crystal; space group; system; functional; result; observed
cubic Na₄MoSe₅; P2₁3; no spin; r²SCAN; "calculated density 3.62 g/cm^3; E_coh per atom 3.11 eV atom⁻¹"; -
hexagonal Ta₂Mn₃Fe; P6₃/mmc; -; r²SCAN; "calculated density 11.87 g/cm^3; E_coh per atom 5.13 eV atom⁻¹; DOS(EF) 0.723 per eV per atom"; -
orthorhombic NiCuSi₂; Cmcm; -; r²SCAN; "calculated density 5.83 g/cm^3; signed distance to the hull of all other phases (positive above) 67 meV atom⁻¹; E_coh per atom 4.69 eV atom⁻¹; DOS(EF) 0.23 per eV per atom"; -
triclinic Sc₃AsO₆; P1̄; -; r²SCAN+rVV10; "calculated density 3.77 g/cm^3; signed distance to the hull of all other phases (positive above) 31 meV atom⁻¹; E_coh per atom 6.51 eV atom⁻¹"; -
monoclinic Au₂Ir₂Te₅; P2₁/m; -; r²SCAN+rVV10; "calculated density 10.94 g/cm^3; signed distance to the hull of all other phases (positive above) 34 meV atom⁻¹; E_coh per atom 4.14 eV atom⁻¹; DOS(EF) 0.23 per eV per atom"; -
monoclinic LiFeV₂O₇; Cc; -; r²SCAN+U; "calculated density 3.21 g/cm^3; signed distance to the hull of all other phases (positive above) 11 meV atom⁻¹"; -
monoclinic SrAu₄S₃; P2₁/m; -; r²SCAN+rVV10; "calculated density 8.63 g/cm^3; signed distance to the hull of all other phases (positive above) 25 meV atom⁻¹; E_coh per atom 3.95 eV atom⁻¹"; -
Ni3AgAs3; P2/m; -; r²SCAN+rVV10; "calculated density 8.21 g/cm^3; signed distance to the hull of all other phases (positive above) 50 meV atom⁻¹; E_coh per atom 4.09 eV atom⁻¹; DOS(EF) 0.43 per eV per atom"; -
orthorhombic LaAgRuO₄; Pmc2₁; -; r²SCAN+U; "calculated density 6.65 g/cm^3; signed distance to the hull of all other phases (positive above) 73 meV atom⁻¹"; -
orthorhombic Ca₃N₂; Pnma; no spin; r²SCAN; "calculated density 2.93 g/cm^3; E_coh per atom 4.00 eV atom⁻¹"; Ca3N2 (β, pseudohexagonal): density = 2.67 g/cm³ (theoretical density)
CuBeO2; P-4m2; -; r²SCAN+U; "calculated density 4.98 g/cm^3; signed distance to the hull of all other phases (positive above) 31 meV atom⁻¹"; -
hexagonal Hf₅C₂; P6₃/mmc; -; r²SCAN; "calculated density 12.57 g/cm^3; signed distance to the hull of all other phases (positive above) 86 meV atom⁻¹; E_coh per atom 7.30 eV atom⁻¹; DOS(EF) 0.61 per eV per atom"; -
tetragonal Mn₂Ag; I4/mmm; -; r²SCAN; "calculated density 7.68 g/cm^3; signed distance to the hull of all other phases (positive above) -30 meV atom⁻¹; E_coh per atom 3.14 eV atom⁻¹; DOS(EF) 0.24 per eV per atom"; -
rhombohedral KScTe₂; R3̄m; -; r²SCAN+rVV10; "calculated density 4.41 g/cm^3; signed distance to the hull of all other phases (positive above) -85 meV atom⁻¹; E_coh per atom 4.02 eV atom⁻¹"; -
RuV2O6; P21; -; r²SCAN+U; "calculated density 5.48 g/cm^3; signed distance to the hull of all other phases (positive above) 7 meV atom⁻¹"; -
orthorhombic YReN₃; Pnma; -; r²SCAN; "calculated density 9.18 g/cm^3; signed distance to the hull of all other phases (positive above) -74 meV atom⁻¹; E_coh per atom 6.10 eV atom⁻¹; DOS(EF) 0.25 per eV per atom"; -
rhombohedral GaAlS₃; R3m; no spin; r²SCAN+rVV10; "calculated density 3.41 g/cm^3; E_coh per atom 4.14 eV atom⁻¹"; -
CuGe2Sb2; Pm; -; r²SCAN+rVV10; "calculated density 6.36 g/cm^3; signed distance to the hull of all other phases (positive above) 64 meV atom⁻¹; E_coh per atom 3.51 eV atom⁻¹; DOS(EF) 0.16 per eV per atom"; -
tetragonal Ra₂Sb; I4/mmm; -; r²SCAN+rVV10; "calculated density 6.76 g/cm^3; signed distance to the hull of all other phases (positive above) 46 meV atom⁻¹; E_coh per atom 2.99 eV atom⁻¹; DOS(EF) 0.50 per eV per atom"; -
BaGe2NbN5; R3m; -; r²SCAN; "calculated density 6.13 g/cm^3; signed distance to the hull of all other phases (positive above) 138 meV atom⁻¹; E_coh per atom 5.04 eV atom⁻¹"; -
Y3Rh2Sb3; P21/m; -; r²SCAN; "calculated density 7.40 g/cm^3; signed distance to the hull of all other phases (positive above) 18 meV atom⁻¹; E_coh per atom 5.03 eV atom⁻¹; DOS(EF) 0.48 per eV per atom"; -
MnFeAl2; I4/mmm; -; PBEsol; "calculated density 5.69 g/cm^3; signed distance to the hull of all other phases (positive above) 68 meV atom⁻¹; DOS(EF) 0.91 per eV per atom"; -
TiNb2O6; P42/mnm; -; r²SCAN+U+rVV10; "calculated density 5.39 g/cm^3; signed distance to the hull of all other phases (positive above) 32 meV atom⁻¹; DOS(EF) 0.19 per eV per atom"; -
hexagonal Li₃O₂; P6₃/mmc; -; r²SCAN; "calculated density 1.89 g/cm^3; signed distance to the hull of all other phases (positive above) 198 meV atom⁻¹; E_coh per atom 3.69 eV atom⁻¹; DOS(EF) 0.35 per eV per atom"; -
orthorhombic Ta₂Ir₅Si; Cmc2₁; no spin; r²SCAN; "calculated density 18.54 g/cm^3; E_coh per atom 7.58 eV atom⁻¹; DOS(EF) 0.434 per eV per atom"; -
trigonal LiCuFeAlO₄; P3m1; -; r²SCAN+U; "calculated density 4.70 g/cm^3; signed distance to the hull of all other phases (positive above) 35 meV atom⁻¹"; -
Li2Hf2IrPtAlSn; R3m; -; r²SCAN; "calculated density 11.69 g/cm^3; signed distance to the hull of all other phases (positive above) 4 meV atom⁻¹; E_coh per atom 5.33 eV atom⁻¹"; -
Y9C; R-3m; no spin; r²SCAN; "calculated density 4.39 g/cm^3; E_coh per atom 4.51 eV atom⁻¹; DOS(EF) 1.631 per eV per atom"; -
orthorhombic Ca₂RuO₅; P2₁2₁2₁; -; r²SCAN; "calculated density 4.35 g/cm^3; signed distance to the hull of all other phases (positive above) 46 meV atom⁻¹; E_coh per atom 5.25 eV atom⁻¹"; -
orthorhombic ZrTaN₃; Cmcm; -; r²SCAN; "calculated density 9.34 g/cm^3; E_coh per atom 7.12 eV atom⁻¹; DOS(EF) 0.036 per eV per atom"; -
tetragonal TaGa₂Ge₂; I4/mmm; -; r²SCAN; "calculated density 8.35 g/cm^3; signed distance to the hull of all other phases (positive above) 252 meV atom⁻¹; E_coh per atom 4.19 eV atom⁻¹; DOS(EF) 0.33 per eV per atom"; -
rhombohedral Ga₂V₄S₇; R3m; -; r²SCAN; "calculated density 3.94 g/cm^3; signed distance to the hull of all other phases (positive above) 13 meV atom⁻¹; E_coh per atom 4.60 eV atom⁻¹"; -